| Formula | System | Theory | Remark | Result |
|---|---|---|---|---|
| amorphous HfO2 with 6.7 OH per nm² | reaction Hf(NMe2)4 → HfC8H24N4(H)* (in which the surface's O-H bond parts, with what it took from the surface in brackets; Hf(NMe2)4 = tetrakis(dimethylamido)hafnium) at a full inhibitor layer of imidazole (bound by imidazole + OH* → C3H3N2* + H2O; 3.3 per nm²), less one molecule per cell,, 1.19 nm² cell, gas at 10 Pa | transition-state theory on ωB97M-V//r2SCAN+rVV10 | not checked against measurements; from a constrained structure, not a true saddle; one patch of a glass that a learned potential made; the product can fall back, so it assumes a further step that takes 1 s; with estimated vibrations | log₁₀ of the net reaction rate per surface site (s⁻¹) at 150 °C, side reactions ignored 3.0; log₁₀ of the net reaction rate per surface site (s⁻¹) at 250 °C, side reactions ignored -1.0; log₁₀ of the net reaction rate per surface site (s⁻¹) at 350 °C, side reactions ignored -4.1 |
| Ru(0001) (clean surface) | (cyclopentadienyl)tris(dimethylamido)hafnium adsorbed on a full inhibitor layer of (dimethylamino)trimethylsilane (bound by SiMe3(NMe2) → SiC5H14N* + ½ H2; 1.9 per nm²), supercell area 1.57 nm², p_gas = 10 Pa | transition-state theory on r2SCAN+rVV10 | not checked against measurements; with estimated vibrations | log₁₀ of the equilibrium fractional surface coverage of the undissociated molecule at 250 °C, reactions excluded -8.6 |